{"compound": "TiFeP", "space_group": "P-62m", "method": "MS-B86bl", "density of electronic states g(E) within roughly 0.4 eV on either side of the Fermi level [states/eV per atom]": 0.640}